formula & case & functional & remark & nearest surface Ru distance from adsorbate H [Å] & H-H bond length of the adsorbed species [Å] \\
\hline
H2 adsorbed on (0001)-oriented ruthenium after prior adsorption of 2.5 C₅H₅ groups per nm² & 1.59 nm² surface supercell & rev-vdW-DF2 & an adsorbed state may be short-lived & 1.72 & 0.97 \\